First-principles data

## tetragonal Ta₂AlGaO₈ (I-4, #82)
DFT (r2SCAN) results
crystal density: 8.30 g/cm3
cohesive energy E_c: 6.66 eV atom⁻¹

## Ca5CAs2 (P21/c)
DFT (r2SCAN) results
crystal density: 3.00 g/cm3
ΔE vs. competing phases: 68 meV/atom